DFT results

According to r2SCAN+U, ZrVO4 (space group C2/m) has a formation energy of -3.10 eV atom⁻¹. According to r2SCAN, BiGeSbO6 (space group P312) has a formation energy of -1.61 eV atom⁻¹. According to HSE06, LuN$_{3}$Zn$_{3}$ (space group P6$_{3}$/mmc) has a formation energy of -0.52 eV atom⁻¹. At the PBEsol level, LaCu6Ag6 (space group Immm) shows a formation energy of -0.05 eV atom⁻¹. According to HSE06, CuMg2AlSe4 (space group I-42m) has a formation energy of -1.10 eV atom⁻¹. At the r2SCAN level, Ni$_{3}$Sc$_{3}$Zn (space group Cmcm) shows a formation energy of -0.46 eV atom⁻¹. According to r2SCAN, MgCu4In (space group F-43m) has a formation energy of -0.12 eV atom⁻¹. At the r2SCANh level, Ga$_{3}$O$_{7}$P (space group R3m) shows a formation energy of -2.24 eV atom⁻¹.